compound, system, functional, remark, result
"Ce-doped ZnO (P63mc, 2.78% of Zn sites substituted, 1.2×10²¹ cm⁻³)", "periodic array of neutral dopants, at the undoped r2SCAN lattice, site symmetry m, no spin-orbit coupling", TASK on r2SCAN geometries, "not checked against measurements; another form is close in energy, and other methods may prefer it", mean energy of the minority-spin Ce f level in the conduction band (above the valence band edge) 4.90 eV; bottom of the minority-spin Ce f level in the conduction band (above the valence band edge) 4.34 eV; top of the minority-spin Ce f level in the conduction band (above the valence band edge) 5.80 eV; filling of the minority-spin Ce f level in the conduction band 0.0 %; share on Ce of the minority-spin Ce f level in the conduction band 85 %
"Na:HfO2 in the antipolar Pbca phase, 6.25 cation% Na, with compensating V_O on 4.69% of O sites", "stress-free, one quasi-random Hf30Na2O61 cell", r2SCAN+rVV10, -, effective coordination number (ECN) of Na 5.3; mean bond distance of Na to its bonded neighbours 2.326 Å; effective coordination number (ECN) of Hf 6.5; mean bond distance of Hf to its bonded neighbours 2.120 Å; effective coordination number (ECN) of O 3.4; mean bond distance of O to its bonded neighbours 2.123 Å
"W(110) surface, no adsorbates or surface termination groups", "reaction SiH2* → SiH* + H* (further dissociation; following SiH4 → SiH3* + H* and then SiH3* → SiH2* + H*; the grafted Si is bonded to four W of the surface), 1.13 nm² cell", rev-vdW-DF2//r2SCAN+rVV10, not checked against measurements, activation energy 0.03 eV; ΔE‡_rev 0.41 eV
amorphous indium-gallium oxide (1:1 In:Ga), "O atom (bonded to 2 In and 1 Ga; 3.02 Å from the defect) at an O vacancy (charge +2; the missing O was bonded to 3 In and 1 Ga; nearest metals In at 2.3 Å, Ga at 2.4 Å, In at 2.6 Å, In at 2.8 Å and In at 3.8 Å)", HSE06 on r2SCAN geometries, such values missed their lab check; a learned potential made the glass, ¹⁷O C_Q 5.21 MHz